Relaxed structures from a DFT study of N on O's site near the interface of amorphous HfO2 on amorphous InGaZn4O7

They can include metastable forms and reference structures, such as a clean host or a free molecule. Learned potentials proposed many of the starting structures, and made any amorphous part.

A periodic cell (Ga22Hf80In22NO313Zn88, charge +1), relaxed in HSE06:
526
Lattice="11 11 0 -11 11 0 0 0 26.5684" pbc="T T T"
O 4.361 8.688 0.193
O -0.012 18.162 0.372
O 0.052 7.156 0.533
O 3.017 6.501 0.598
O 3.027 17.594 0.587
O -1.242 20.569 0.76
In 1.513 2.576 0.913
O -4.207 9.018 0.861
O 6.773 9.029 0.886
O -1.251 9.503 0.902
In 1.462 13.521 0.9
Zn -3.606 18.173 1.019
Zn -3.628 7.166 1.121
Zn 0.188 10.81 1.058
Zn -10.859 10.881 1.079
O -9.053 10.095 1.176
O -4.805 5.607 1.28
Zn -8.062 8.476 1.313
O -4.784 16.633 1.327
Zn 2.827 8.378 1.42
Zn 5.918 12.854 1.41
O 1.264 4.53 1.511
In -2.982 10.555 1.544
In 8.011 10.551 1.502
O 5.152 11.047 1.547
O -5.742 11.069 1.492
Zn -5.062 12.914 1.481
O 1.366 15.525 1.453
O 1.839 9.967 1.611
Zn 4.434 6.056 1.938
Zn 4.432 17.065 1.893
O -0.127 12.613 2.046
Zn -0.809 18.903 2.036
O -0.101 1.621 2.076
Zn -7.609 11.144 2.082
Zn -0.776 7.923 2.192
Zn 3.311 11.079 2.217
O 7.849 12.464 2.244
O -3.167 12.474 2.278
Zn -5.406 9.243 2.453
Zn 5.566 9.186 2.48
O -8.338 12.902 2.511
O 2.633 12.89 2.51
O 5.392 14.296 2.564
O -2.102 4.147 2.69
Zn -4.076 4.417 2.677
O -6.725 7.903 2.746
O -5.535 14.29 2.733
O -2.072 15.161 2.685
Zn -4.049 15.469 2.713
O -2.521 18.275 2.721
Ga -1.688 2.391 2.784
O -2.538 7.264 2.779
O 4.264 7.85 2.844
Ga -1.692 13.395 2.779
Zn 1.497 16.219 3.221
Zn 1.485 5.214 3.259
O 7.087 9.99 3.535
O 3.465 5.478 3.622
O -3.915 9.99 3.566
O 3.479 16.515 3.577
O 0.129 17.551 3.604
O 0.112 6.53 3.675
In 3.749 14.259 3.731
Zn 1.004 1.878 3.771
Zn 0.993 12.874 3.758
In -7.252 14.261 3.786
O -0.694 20.22 3.845
O -7.011 10.581 3.949
O -0.721 9.178 3.953
O 4.005 10.568 4.039
In -1.953 5.715 4.133
In -1.926 16.743 4.113
Zn 8.25 8.677 4.346
Zn -2.768 8.67 4.406
Zn -5.219 11.241 4.398
Zn 5.804 11.231 4.383
O 1.746 14.582 4.424
Ga 3.718 18.188 4.437
O -1.047 1.897 4.517
O 1.741 3.562 4.466
Ga 3.712 7.136 4.522
O -1.042 12.891 4.51
O -3.917 4.894 4.606
O 2.214 8.334 4.64
O 2.222 19.378 4.57
Zn -0.864 10.952 4.739
Zn 10.134 10.958 4.706
O -3.866 15.892 4.656
Ga 0.417 18.989 4.728
Ga 0.416 7.954 4.808
O 5.019 13.091 5.021
O -9.702 11.329 5.121
O 1.286 11.316 5.109
O -6.013 13.065 5.077
Ga 2.742 10.037 5.191
Ga -8.234 10.068 5.166
Zn -4.653 14.373 5.464
Zn 6.365 14.382 5.483
O -5.925 7.442 5.624
O -2.695 18.223 5.628
O -2.725 7.194 5.671
O 5.073 7.399 5.704
O -0.974 4.948 5.867
Zn 1.013 15.655 5.939
O -0.968 15.963 5.853
Zn 1.015 4.649 5.977
Zn -1.45 3.057 6.118
Zn -4.485 6.161 6.06
O -2.085 10.446 6.15
O 8.929 10.451 6.12
Zn -1.465 14.069 6.098
Zn -4.455 17.149 6.098
O 2.288 6.013 6.432
O -4.976 10.864 6.379
O 6.035 10.864 6.37
O 2.275 17.026 6.391
O 0.061 18.951 6.524
O 0.055 7.91 6.597
Ga 1.183 1.328 6.703
Zn -5.618 9.002 6.738
Ga 1.182 12.328 6.68
Zn 4.663 12.293 6.746
O 7.757 13.43 6.746
Zn 5.366 9.004 6.761
Zn -6.345 12.296 6.806
O -3.247 13.424 6.76
O -7.637 9.586 6.868
O 3.341 9.556 6.89
O 0.424 13.957 6.923
O -5.652 15.49 6.896
O 5.369 15.537 6.881
O 0.426 2.957 6.969
Ga -3.317 11.517 6.97
Ga 7.697 11.518 6.952
In -1.538 6.54 7.332
In -1.537 17.572 7.304
Zn -0.834 9.537 7.378
O 2.854 12.149 7.43
Zn -0.818 20.562 7.36
Zn 3.696 5.247 7.524
O -8.16 12.143 7.477
Zn 3.687 16.255 7.464
Zn 1.927 7.536 7.648
Zn 1.883 18.532 7.604
O 0.173 11.218 7.743
O 0.158 0.243 7.774
O -3.344 5.489 7.986
O -3.38 16.534 7.954
O -4.644 8.31 8.333
O 6.348 8.343 8.357
In -4.429 14.633 8.414
In 6.584 14.637 8.408
Ga -8.328 10.41 8.487
Ga 2.652 10.423 8.469
O -5.765 12.994 8.54
O 5.26 13.002 8.479
Zn 0.629 14.864 8.72
O -0.295 16.587 8.725
O -1.585 19.37 8.744
Zn 0.645 3.855 8.774
O -0.356 5.522 8.775
O -1.61 8.353 8.767
O -3.32 11.231 8.78
O 7.742 11.253 8.757
O 1.492 20.007 8.842
O 3.516 6.84 8.908
O 1.493 9.012 8.868
O 2.598 15.097 8.887
O 3.496 17.846 8.857
O 2.609 4.088 8.958
Zn 3.322 13.314 9.189
Zn -7.689 13.294 9.269
Zn -6.363 8.299 9.388
Ga 0.287 0.868 9.508
Zn 4.623 8.336 9.467
Ga 0.237 11.87 9.471
In -4.233 6.403 9.596
O -6.792 10.181 9.624
O 4.19 10.23 9.589
Zn -5.268 11.493 9.627
Zn 5.727 11.515 9.606
In -4.284 17.432 9.589
In -3.293 9.308 9.803
In 7.708 9.321 9.781
O 2.037 11.714 9.846
O -0.312 13.548 9.798
O -0.224 2.539 9.912
O -8.922 11.67 9.898
O -5.639 15.849 10.041
O 5.355 15.871 10.011
In -0.054 8.887 10.306
In -0.039 19.88 10.298
O -0.895 10.804 10.39
O 10.18 10.805 10.45
Zn 8.237 12.341 10.447
O -3.65 14.076 10.385
O 7.374 14.11 10.401
In 3.294 16.456 10.415
In 3.311 5.439 10.486
Ga -0.756 5.863 10.51
Zn -2.793 12.303 10.464
Ga -0.726 16.897 10.461
O -4.928 7.933 10.811
O 6.045 7.94 10.847
O -2.581 17.086 10.834
O -2.601 6.072 10.936
O 4.079 13.059 11.013
O 0.489 7.07 11.1
O -4.153 10.916 11.133
O 6.893 10.954 11.07
O -6.935 13.01 11.103
O 0.505 18.086 11.149
Zn 5.573 14.321 11.339
Zn -5.44 14.292 11.365
O -2.121 8.812 11.511
In 3.288 10.937 11.516
O -2.093 19.834 11.476
In -7.605 10.883 11.575
Zn -2.588 15.233 11.579
Zn -2.599 4.22 11.692
O -0.597 15.518 11.688
O -0.6 4.496 11.77
Zn -0.253 13.599 11.758
Zn -0.223 2.563 11.873
O 1.558 9.739 11.921
O -9.353 9.714 11.965
O 2.262 15.573 12.021
O 2.277 4.505 12.105
O 3.685 6.828 12.093
O 3.709 17.823 12.092
Zn 2.043 7.9 12.183
Zn -1.613 10.564 12.241
Zn 9.365 10.574 12.247
O -1.935 12.549 12.28
O 9.065 12.568 12.303
Zn 2.747 13.653 12.344
Zn 2.064 18.872 12.315
Ga -5.805 7.857 12.441
Ga 5.135 7.899 12.546
O 4.657 9.671 12.522
Zn -8.258 13.572 12.479
Zn -2.739 18.341 12.497
Zn -2.74 7.351 12.61
O -6.339 9.573 12.713
Zn 6.281 10.77 12.892
O 1.037 12.762 12.896
Zn -4.703 10.715 13.002
Zn 0.572 5.401 13.084
O 5.153 14.989 13.129
Zn 0.531 16.468 13.065
O 0.982 1.716 13.169
O -5.891 14.95 13.166
O 6.519 6.994 13.389
O 3.756 11.876 13.42
O -4.576 7.035 13.53
O -7.25 11.823 13.518
O -2.874 15.046 13.491
Zn 3.499 16.123 13.497
O -2.835 4.066 13.621
Zn 3.462 5.056 13.631
Zn -9.962 10.725 13.58
Zn 1.006 10.785 13.67
O 6.528 12.59 13.749
O 1.375 7.072 13.792
O -4.481 12.562 13.805
Ga -2.759 13.221 13.845
O -1.43 17.608 13.769
O -1.493 6.624 13.922
O -0.841 9.909 13.878
Ga 8.253 13.234 13.891
O 1.384 18.116 13.95
O -0.831 20.97 13.912
Zn -4.566 16.046 13.95
Zn -4.56 5.03 14.067
O 7.063 9.601 14.246
Zn -0.27 8.069 14.348
O 2.958 14.144 14.338
Zn -0.323 19.092 14.346
O 2.948 3.11 14.429
O -3.893 9.568 14.365
O -0.09 15.187 14.545
Zn 4.051 10.219 14.588
Hf 4.798 13.201 14.64
O -0.03 4.263 14.698
O 4.481 8.171 14.685
Hf -6.188 13.205 14.727
Zn -7.055 10.223 14.802
O 2.164 9.672 14.872
Hf 1.124 13.622 14.886
Hf 1.12 2.7 15.097
O -9.001 9.892 15.089
O -1.704 12.472 15.147
O 9.284 12.478 15.193
Hf -1.777 16.171 15.189
O -6.72 8.297 15.29
Hf 8.621 10.352 15.33
O 3.146 16.69 15.287
Hf -1.735 5.209 15.386
O 3.124 5.726 15.434
Hf 2.569 7.675 15.435
Hf -2.278 10.297 15.394
Hf 6.458 7.816 15.48
O 0.956 11.802 15.533
O -3.728 5.868 15.643
Hf -4.52 7.84 15.636
O -3.771 16.856 15.551
Hf 2.458 18.534 15.79
O 4.711 11.684 16.009
O 5.144 14.755 15.991
O -2.58 19.302 15.958
O -6.259 11.732 16.126
O -2.844 14.694 16.142
O -5.859 14.758 16.051
O 0.644 7.904 16.167
O -2.559 8.319 16.165
O 0.485 19.097 16.209
O 0.791 1.198 16.319
O -2.768 3.724 16.326
O 7.436 11.532 16.495
O -0.751 9.959 16.607
O -3.453 11.46 16.582
O 9.962 10.064 16.739
O 1.817 14.243 16.697
Hf 1.312 10.259 16.841
O 1.983 3.334 16.852
O 5.849 9.125 16.945
Hf -10.004 10.251 16.86
O -1.282 16.963 16.913
O 5.402 6.574 16.997
Hf 3.371 15.556 16.961
Hf 3.483 4.659 17.148
O -5.487 6.626 17.119
O -5.076 9.162 17.146
O -1.173 5.996 17.155
O 2.917 8.771 17.179
Hf -2.249 13.068 17.193
Hf 8.689 12.989 17.347
Hf -4.386 4.74 17.42
Hf -4.339 15.73 17.355
Hf -1.122 18.93 17.444
Hf -0.889 8.017 17.478
O -8.403 8.913 17.601
Hf 5.813 11.106 17.633
Hf -5.127 11.112 17.727
O 2.85 17.387 17.698
O 1.954 11.705 18.018
O -0.741 14.487 17.978
O -0.62 3.473 18.089
Hf -6.529 8.018 18.206
Hf 4.517 7.951 18.171
O 3.021 6.262 18.309
O -0.823 12.023 18.266
O -3.662 13.918 18.345
O -0.838 1.067 18.45
Hf 0.974 2.167 18.407
Hf 0.933 13.32 18.44
O 7.271 13.954 18.435
O 4.825 15.356 18.428
O -9.216 11.238 18.497
O -6.011 15.325 18.52
O 0.342 9.399 18.624
O -3.237 16.854 18.712
O 0.033 20.249 18.677
O -3.264 5.819 18.805
O 8.498 8.68 18.787
O -2.216 8.677 18.925
O 0.108 17.552 18.946
O 4.788 9.877 18.964
O -6.331 9.998 19.043
O 7.619 11.458 18.962
O 2.293 14.924 19.027
O -3.492 11.325 19.064
O 5.009 12.51 19.1
Hf -1.387 16.081 19.096
O 2.415 3.805 19.21
Hf -1.37 5.038 19.166
O 0.341 6.869 19.308
O -5.808 12.596 19.284
Hf 9.437 10.473 19.55
Hf -1.618 10.629 19.552
Hf -9.221 9.406 19.657
O 5.664 7.444 19.83
O -5.287 7.479 19.756
Hf 1.723 16.796 19.932
Hf 1.903 5.694 20.032
Hf 4.16 14.299 20.015
Hf -6.746 14.34 20.14
O 3.021 18.688 20.088
Hf -3.276 7.59 20.226
Hf 7.706 7.707 20.327
Hf 1.081 8.777 20.345
O -2.224 3.539 20.412
Hf 7.302 12.998 20.427
Hf -3.714 13.088 20.359
O -2.283 14.68 20.4
O 0.831 1.968 20.498
O 2.393 10.339 20.51
Hf 4.328 11.036 20.472
O 0.702 13.02 20.461
O 2.776 7.61 20.594
O 0.045 4.662 20.688
Hf -6.387 11.152 20.687
O 0.037 15.643 20.683
O -1.955 12.155 20.837
O -1.915 6.347 20.883
O -8.236 10.492 20.924
O -1.891 17.477 20.949
O -0.098 10.381 21.02
O 9.114 11.998 21.041
O 5.881 14.476 21.013
O 3.399 16.037 21.021
O 3.326 12.728 21.136
O -5.02 14.525 21.144
N 0.227 21.325 21.124
O 3.601 5.071 21.217
O 8.642 9.414 21.167
O -2.573 9.469 21.291
O 6.135 11.508 21.362
O -7.44 12.821 21.372
O 0.522 19.908 21.45
Hf -0.738 2.716 21.498
Hf -6.281 7.48 21.547
Hf -0.903 13.744 21.515
Hf 4.713 7.479 21.645
O -4.622 11.586 21.562
Hf 1.608 11.731 21.793
O -6.026 9.465 21.853
O 4.561 9.547 21.92
O 1.261 17.44 21.944
O -4.207 7.798 22.125
O -0.026 8.035 22.057
O 6.685 8.241 22.14
Hf -9.208 11.856 22.062
O 1.4 5.997 22.28
Hf -0.724 5.896 22.417
Hf -0.692 16.812 22.415
O -5.642 5.815 22.525
O 5.897 6.038 22.567
Hf -4.14 9.914 22.61
Hf 9.731 10.278 22.703
O 7.595 13.513 22.66
O -3.115 13.631 22.675
O 1.669 3.328 22.931
Hf -0.984 9.912 22.863
Hf 6.286 10.199 22.881
O -0.085 12.251 22.918
Hf 6.502 15.17 22.911
O -0.11 1.264 22.975
O 1.54 9.819 22.986
Hf -4.415 15.181 23.004
O -0.775 3.983 23.137
Hf 2.918 4.754 23.138
O 1.828 14.575 23.075
O -0.677 14.95 23.142
Hf 3.181 15.923 23.057
O -8.855 10.057 23.245
O 3.425 18.398 23.18
Hf 1.483 19.15 23.234
O -2.851 5.576 23.337
O 3.583 7.293 23.311
Hf 1.557 7.748 23.46
O -2.609 10.963 23.514
O 8.071 11.036 23.504
O -2.688 16.565 23.48
O 4.625 14.553 23.643
O -6.381 14.68 23.691
O -2.157 8.392 23.828
O 2.365 12.116 23.754
O -2.239 19.532 23.752
Hf 7.162 7.218 24.031
O -8.678 12.282 24.059
O -0.078 17.971 24.085
Hf -3.818 7.173 24.186
O 5.584 11.633 24.253
O -0.04 6.798 24.435
O -4.821 9.036 24.425
O -5.267 11.899 24.412
O -0.09 20.739 24.399
Hf 0.595 13.628 24.453
Hf 0.519 2.563 24.552
O 5.846 8.906 24.553
Hf -3.17 12.578 24.594
Hf 7.657 12.646 24.659
O 2.43 5.845 24.803
O -0.181 9.728 24.787
O 2.55 16.705 24.837
Zn -1.901 4.227 24.855
Hf 3.988 13.016 24.887
O 7.174 14.719 24.928
Zn -1.862 15.241 24.902
Hf 1.829 10.544 24.969
Hf -6.895 13.101 24.972
O -3.811 14.629 24.985
O -1.525 2.144 25.055
O -1.4 13.239 25.091
O 5.658 6.217 25.218
O -5.42 6.257 25.178
O 2.238 8.547 25.213
Hf -9.034 10.552 25.215
O 2.059 19.441 25.216
Hf -7.155 7.299 25.325
Hf 3.974 7.277 25.427
Hf -1.076 19.235 25.438
O 0.006 15.306 25.628
O 2.331 3.222 25.685
O -0.117 4.227 25.704
Hf -1.087 8.146 25.669
O 2.369 13.98 25.683
O 3.601 11.151 25.82
O -2.734 18.149 25.833
O -2.736 7.008 25.931
O -7.26 11.255 25.88
Hf -5.364 10.342 26.001
O 0.777 1.018 26.102
Hf 5.473 10.266 26.129
O 0.816 11.938 26.067
Zn 5.901 15.519 26.216
O -3.581 11.412 26.265
O 7.217 11.453 26.287
O 5.168 13.684 26.34
Zn -5.046 15.534 26.25
Hf 1.143 5.625 26.397
Hf 1.206 16.682 26.398
O -6.618 8.78 26.502
O -5.956 13.833 26.547
